At the r2SCAN ΔSCF on r2SCAN+rVV10 geometries level, a Mo atom (in F5Mo; bonded to 5 F, and to O of the surface) of reacted MoF6 (split into F5Mo (on O) and F (on Hf)) on aminated m-HfO₂(001) (3.8 μ-NH₂ nm⁻², 3.8 μ-OH nm⁻²) (coverage 0.95 per nm²) (remark: not checked against measurements; the surface is metastable, as it has a lower form; other products may be lower; less sure, as electrons probably drifted into a level that the hole pulls down; less sure for a transition metal in a compound) shows a ΔBE(Mo 3d5/2) vs. gas-phase MoF₆ (reference Mo bonded to 6 F) of -5.12 eV and a screening contribution to the Mo 3d5/2 binding energy shift with respect to Mo bound to 6 F atoms in gaseous MoF₆ of -2.19 eV.